formula; symmetry; system; functional; result
PtCo2CaSi2; Imma, #74; -; r2SCAN; "C_abs/V of a small sphere in water (400–700 nm) 17 μm²/μm³; C_abs/V of a small sphere in water (700–1350 nm) 5.6 μm²/μm³"
K3Mg2CoF9; P-3m1; -; r2SCAN+U; "energy above the hull (EAH) 1 meV/atom; crystal density 3.40 g/cm3"
CrTlNaO4; P21/m, #11; -; r2SCAN + spin-orbit coupling; "VB spin splitting 0.00 meV; valence-band spin-splitting coefficient α 0.00 eV Å; SOC-induced conduction-band spin splitting 0.00 meV; conduction band spin splitting parameter α_c 0.00 eV Å"
GdTl3I6; C2, #5; -; r2SCAN+rVV10; "average Tl Bader charge 0.59 e; average Gd Bader charge 1.87 e; average I Bader charge -0.61 e"
TiLa2BaO5; Immm, #71; -; r2SCAN+U; K_0 128 GPa
Ti5Mn3; P4/mmm; -; r2SCAN; "Ti 3d orbital occupancy per atom 2.9; mean energy of the filled titanium 3d states measured from the Fermi level -1.65 eV; Mn 3d orbital occupancy per atom 6.0; mean energy of the filled manganese 3d states measured from the Fermi level -1.60 eV"
InBaAsO; Pmc21, #26; -; r2SCAN+rVV10; "electric field gradient V_zz at Ba 7.90 ×10²¹ V/m²; η_Q(Ba) 0.77; magnitude of the Ba quadrupole coupling constant 45.1 MHz; maximum barium nuclear quadrupole resonance (NQR) frequency 24.7 MHz; electric field gradient V_zz at In -11.4 ×10²¹ V/m²; η_Q(In) 0.82"
ScAgCaS3; P21/m, #11; -; r2SCAN; K_0 61 GPa
Nb2BaN4; Cc, #9; -; r2SCAN; "44 component of the elastic stiffness tensor in Voigt notation 30.5 GPa; 55 component of the elastic stiffness tensor in Voigt notation 31.0 GPa; 66 component of the elastic stiffness tensor in Voigt notation 22.4 GPa; 15 component of the elastic stiffness tensor in Voigt notation 3.2 GPa; 25 component of the elastic stiffness tensor in Voigt notation -3.4 GPa; 35 component of the elastic stiffness tensor in Voigt notation -0.3 GPa"
Ta5KO13; Pbcm, #57; -; r2SCAN shifted to the HSE06 gap; "direct-transition absorption onset at α = 1 × 10⁴ cm⁻¹ 5.02 eV; computed energy difference ΔE (absorption onset minus band gap) 0.20 eV; direct-transition absorption onset at α = 10 × 10⁴ cm⁻¹ 5.31 eV; α at 589 nm (direct transitions only) 0.00 per μm; maximum theoretical PV efficiency for a 0.5-micrometer-thick absorber (direct absorption only) 0.0 %"
Sn3AuRh4La2; P-4m2, #115; 119Sn Mössbauer parameters; r2SCAN; ⟨δ⟩ relative to CaSnO3 or SnO2 1.72 mm/s
Zr8C4O; P-4m2, #115; -; r2SCAN; "Zr-4d N(E_F) per eV per Zr atom 0.59; C-2p N(E_F) per eV per C atom 0.11; O-2p N(E_F) per eV per O atom 0.085"